Calculated properties

Calculations on CoWGe(10-10) (P-62m) (5.2 Å film) with hybrid DFT (HSE06) (remark: doubtful: it includes the strain energy of another functional's geometry) yield a γ_surf of 2.1 J/m2. Calculations on the (100) surface of Ti4Mo (I4/m) (7.2 Å film) with HISS (remark: doubtful: it includes the strain energy of another functional's geometry) yield a γ_surf of 2.7 J/m2.